{"compound": "ScV2O6", "space_group": "No. 8", "method": "r2SCAN+U and HSE06", "remark": "signs depend on the cell's orientation", "piezoelectric stress constant (e31) [C m⁻²]": 0.04, "piezoelectric stress constant (e32) [C m⁻²]": 0.51, "piezoelectric stress constant (e33) [C m⁻²]": -0.06, "piezoelectric stress constant (e35) [C m⁻²]": -0.08}
{"compound": "Ca2ZrSnO6", "space_group": "No. 146", "method": "r²SCAN", "remark": "signs depend on the cell's orientation", "piezoelectric stress constant (e11) [C m⁻²]": 0.02, "piezoelectric stress constant (e14) [C m⁻²]": 0.07, "piezoelectric stress constant (e15) [C m⁻²]": 0.59, "piezoelectric stress constant (e22) [C m⁻²]": 0.10, "piezoelectric stress constant (e31) [C m⁻²]": -0.11, "piezoelectric stress constant (e33) [C m⁻²]": 2.00}
{"compound": "Ca5Co2Sc2O12", "space_group": "No. 5", "method": "r2SCAN+U and HSE06", "remark": "signs depend on the cell's orientation", "piezoelectric stress constant (e34) [C m⁻²]": 0.11, "piezoelectric stress constant (e36) [C m⁻²]": -0.05}
{"compound": "SrZnSnSe4", "space_group": "No. 40", "method": "r2SCAN+rVV10 and r2SCAN", "remark": "signs depend on the cell's orientation", "piezoelectric stress constant (e15) [C m⁻²]": 0.06, "piezoelectric stress constant (e24) [C m⁻²]": -0.13, "piezoelectric stress constant (e31) [C m⁻²]": -0.03, "piezoelectric stress constant (e32) [C m⁻²]": -0.11, "piezoelectric stress constant (e33) [C m⁻²]": -0.02}
{"compound": "Al9CrO12(BO3)2", "space_group": "No. 1", "method": "r2SCAN+U and HSE06", "remark": "signs depend on the cell's orientation", "piezoelectric stress constant (e21) [C m⁻²]": -0.02, "piezoelectric stress constant (e22) [C m⁻²]": -0.12, "piezoelectric stress constant (e23) [C m⁻²]": 0.11, "piezoelectric stress constant (e24) [C m⁻²]": -0.01, "piezoelectric stress constant (e25) [C m⁻²]": -0.01, "piezoelectric stress constant (e26) [C m⁻²]": 0.00}
{"compound": "Mg2Cd2TeSe3", "space_group": "C2", "method": "r2SCAN+rVV10 and r2SCAN", "remark": "signs depend on the cell's orientation", "piezoelectric stress constant (e14) [C m⁻²]": -0.10, "piezoelectric stress constant (e16) [C m⁻²]": 0.15, "piezoelectric stress constant (e21) [C m⁻²]": 0.18, "piezoelectric stress constant (e22) [C m⁻²]": -0.01, "piezoelectric stress constant (e23) [C m⁻²]": -0.15, "piezoelectric stress constant (e25) [C m⁻²]": -0.13}
{"compound": "CaGa4O7", "space_group": "No. 31", "method": "r²SCAN", "remark": "signs depend on the cell's orientation", "piezoelectric stress constant (e15) [C m⁻²]": -1.04, "piezoelectric stress constant (e24) [C m⁻²]": -0.90, "piezoelectric stress constant (e31) [C m⁻²]": -1.15, "piezoelectric stress constant (e32) [C m⁻²]": -1.36, "piezoelectric stress constant (e33) [C m⁻²]": 0.83}
{"compound": "Ba2Sc2O5", "space_group": "Ima2", "method": "r²SCAN", "remark": "signs depend on the cell's orientation", "piezoelectric stress constant (e15) [C m⁻²]": -0.33, "piezoelectric stress constant (e24) [C m⁻²]": -0.07, "piezoelectric stress constant (e31) [C m⁻²]": -0.66, "piezoelectric stress constant (e32) [C m⁻²]": -0.10, "piezoelectric stress constant (e33) [C m⁻²]": 0.10}
{"compound": "NbP2S6", "space_group": "No. 1", "method": "r2SCAN+rVV10 and HSE06", "remark": "signs depend on the cell's orientation", "piezoelectric stress constant (e11) [C m⁻²]": 0.01, "piezoelectric stress constant (e12) [C m⁻²]": -0.06, "piezoelectric stress constant (e13) [C m⁻²]": -0.02, "piezoelectric stress constant (e14) [C m⁻²]": 0.02, "piezoelectric stress constant (e15) [C m⁻²]": 0.02, "piezoelectric stress constant (e16) [C m⁻²]": -0.36}
{"compound": "LuYO2(O2)", "space_group": "No. 8", "method": "r²SCAN", "remark": "signs depend on the cell's orientation", "piezoelectric stress constant (e31) [C m⁻²]": -0.18, "piezoelectric stress constant (e32) [C m⁻²]": 0.04, "piezoelectric stress constant (e33) [C m⁻²]": 0.02, "piezoelectric stress constant (e35) [C m⁻²]": 0.00}
{"compound": "Na3P3O6N3H3·H2O", "space_group": "No. 5", "method": "r²SCAN", "remark": "signs depend on the cell's orientation", "piezoelectric stress constant (e14) [C m⁻²]": -0.06, "piezoelectric stress constant (e16) [C m⁻²]": 0.06, "piezoelectric stress constant (e21) [C m⁻²]": -0.03, "piezoelectric stress constant (e22) [C m⁻²]": 0.04, "piezoelectric stress constant (e23) [C m⁻²]": 0.04, "piezoelectric stress constant (e25) [C m⁻²]": 0.00}
{"compound": "KNaTeO3·3H2O", "space_group": "No. 159", "method": "r²SCAN", "remark": "signs depend on the cell's orientation", "piezoelectric stress constant (e11) [C m⁻²]": 0.07, "piezoelectric stress constant (e15) [C m⁻²]": 0.18, "piezoelectric stress constant (e31) [C m⁻²]": 0.01, "piezoelectric stress constant (e33) [C m⁻²]": 0.35}
{"compound": "Mg2InWO6", "space_group": "No. 1", "method": "r2SCAN+U and HSE06", "remark": "signs depend on the cell's orientation", "piezoelectric stress constant (e31) [C m⁻²]": -0.18, "piezoelectric stress constant (e32) [C m⁻²]": -0.19, "piezoelectric stress constant (e33) [C m⁻²]": -0.36, "piezoelectric stress constant (e34) [C m⁻²]": 0.06, "piezoelectric stress constant (e35) [C m⁻²]": 0.44, "piezoelectric stress constant (e36) [C m⁻²]": -0.29}
{"compound": "CaGe2VO7", "space_group": "No. 5", "method": "r2SCAN+U and HSE06", "remark": "signs depend on the cell's orientation", "piezoelectric stress constant (e14) [C m⁻²]": 1.25, "piezoelectric stress constant (e16) [C m⁻²]": 0.11, "piezoelectric stress constant (e21) [C m⁻²]": -0.10, "piezoelectric stress constant (e22) [C m⁻²]": -0.48, "piezoelectric stress constant (e23) [C m⁻²]": -0.58, "piezoelectric stress constant (e25) [C m⁻²]": 0.25}
{"compound": "Ag3CrO4F", "space_group": "No. 215", "method": "r²SCAN", "remark": "signs depend on the cell's orientation", "piezoelectric stress constant (e14) [C m⁻²]": 0.66}
{"compound": "MnCr2Se2S2", "space_group": "No. 216", "method": "r2SCAN and HSE06", "remark": "signs depend on the cell's orientation", "piezoelectric stress constant (e14) [C m⁻²]": 0.02}
{"compound": "SrAlSiN3", "space_group": "No. 4", "method": "r²SCAN", "remark": "signs depend on the cell's orientation", "piezoelectric stress constant (e14) [C m⁻²]": -0.25, "piezoelectric stress constant (e16) [C m⁻²]": 0.34, "piezoelectric stress constant (e21) [C m⁻²]": 0.30, "piezoelectric stress constant (e22) [C m⁻²]": 0.02, "piezoelectric stress constant (e23) [C m⁻²]": 0.20, "piezoelectric stress constant (e25) [C m⁻²]": -0.12}
{"compound": "BeCdSn2P4", "space_group": "No. 82", "method": "r²SCAN", "remark": "signs depend on the cell's orientation", "piezoelectric stress constant (e14) [C m⁻²]": 0.01, "piezoelectric stress constant (e15) [C m⁻²]": 0.00, "piezoelectric stress constant (e31) [C m⁻²]": 0.02, "piezoelectric stress constant (e36) [C m⁻²]": 0.01}
{"compound": "potassium lanthanum tetraphosphate", "space_group": "No. 4", "method": "r²SCAN", "remark": "signs depend on the cell's orientation", "piezoelectric stress constant (e34) [C m⁻²]": 0.09, "piezoelectric stress constant (e36) [C m⁻²]": 0.04}
{"compound": "lithium pyrosilicate", "space_group": "No. 113", "method": "r²SCAN", "remark": "signs depend on the cell's orientation", "piezoelectric stress constant (e14) [C m⁻²]": 0.00, "piezoelectric stress constant (e36) [C m⁻²]": -0.01}
{"compound": "Cu2GaAlSe2S2", "space_group": "No. 5", "method": "r²SCAN", "remark": "signs depend on the cell's orientation", "piezoelectric stress constant (e14) [C m⁻²]": 0.03, "piezoelectric stress constant (e16) [C m⁻²]": 0.05, "piezoelectric stress constant (e21) [C m⁻²]": 0.07, "piezoelectric stress constant (e22) [C m⁻²]": -0.01, "piezoelectric stress constant (e23) [C m⁻²]": -0.05, "piezoelectric stress constant (e25) [C m⁻²]": 0.02}
{"compound": "ScSnF7", "space_group": "P21", "method": "r²SCAN", "remark": "signs depend on the cell's orientation", "piezoelectric stress constant (e14) [C m⁻²]": -0.02, "piezoelectric stress constant (e16) [C m⁻²]": 0.05, "piezoelectric stress constant (e21) [C m⁻²]": -0.35, "piezoelectric stress constant (e22) [C m⁻²]": -0.37, "piezoelectric stress constant (e23) [C m⁻²]": -0.24, "piezoelectric stress constant (e25) [C m⁻²]": -0.07}
{"compound": "AgZn2GaO4", "space_group": "No. 121", "method": "r²SCAN", "remark": "signs depend on the cell's orientation", "piezoelectric stress constant (e14) [C m⁻²]": -0.60, "piezoelectric stress constant (e36) [C m⁻²]": -0.72}
{"compound": "CZTS", "space_group": "No. 112", "method": "r²SCAN", "remark": "signs depend on the cell's orientation", "piezoelectric stress constant (e14) [C m⁻²]": 0.16, "piezoelectric stress constant (e36) [C m⁻²]": 0.20}
{"compound": "aluminum tantalate", "space_group": "No. 109", "method": "r²SCAN", "remark": "signs depend on the cell's orientation", "piezoelectric stress constant (e15) [C m⁻²]": -0.62, "piezoelectric stress constant (e31) [C m⁻²]": -0.06, "piezoelectric stress constant (e33) [C m⁻²]": -1.05}
{"compound": "AgCd2GaS4", "space_group": "Pmn21", "method": "r²SCAN", "remark": "signs depend on the cell's orientation", "piezoelectric stress constant (e15) [C m⁻²]": 0.20, "piezoelectric stress constant (e24) [C m⁻²]": 0.19, "piezoelectric stress constant (e31) [C m⁻²]": 0.23, "piezoelectric stress constant (e32) [C m⁻²]": 0.26, "piezoelectric stress constant (e33) [C m⁻²]": -0.38}
{"compound": "RbV5S8", "space_group": "No. 8", "method": "r2SCAN+U and HSE06", "remark": "signs depend on the cell's orientation", "piezoelectric stress constant (e11) [C m⁻²]": 0.89, "piezoelectric stress constant (e12) [C m⁻²]": 0.86, "piezoelectric stress constant (e13) [C m⁻²]": 0.45, "piezoelectric stress constant (e14) [C m⁻²]": 0.11, "piezoelectric stress constant (e15) [C m⁻²]": 0.17, "piezoelectric stress constant (e16) [C m⁻²]": -0.07}
{"compound": "CuInCr4S8", "space_group": "F-43m", "method": "r2SCAN and PBEsol+U", "remark": "signs depend on the cell's orientation", "piezoelectric stress constant (e14) [C m⁻²]": 0.13}
{"compound": "CdAl4As4S", "space_group": "No. 160", "method": "r²SCAN", "remark": "signs depend on the cell's orientation", "piezoelectric stress constant (e15) [C m⁻²]": 0.03, "piezoelectric stress constant (e22) [C m⁻²]": 0.01, "piezoelectric stress constant (e31) [C m⁻²]": -0.02, "piezoelectric stress constant (e33) [C m⁻²]": -0.12}
{"compound": "silicon ditelluride", "space_group": "No. 122", "method": "r2SCAN+rVV10 and r2SCAN", "remark": "signs depend on the cell's orientation", "piezoelectric stress constant (e14) [C m⁻²]": -0.02, "piezoelectric stress constant (e36) [C m⁻²]": 0.09}
{"compound": "Bi4Te3Se3", "space_group": "No. 160", "method": "r2SCAN+rVV10 and r2SCAN", "remark": "signs depend on the cell's orientation", "piezoelectric stress constant (e15) [C m⁻²]": -0.14, "piezoelectric stress constant (e22) [C m⁻²]": -0.12, "piezoelectric stress constant (e31) [C m⁻²]": -0.09, "piezoelectric stress constant (e33) [C m⁻²]": -0.24}
{"compound": "V3Si2O8", "space_group": "No. 7", "method": "r2SCAN+U and HSE06", "remark": "signs depend on the cell's orientation", "piezoelectric stress constant (e31) [C m⁻²]": 0.24, "piezoelectric stress constant (e32) [C m⁻²]": -0.04, "piezoelectric stress constant (e33) [C m⁻²]": -0.07, "piezoelectric stress constant (e35) [C m⁻²]": 0.18}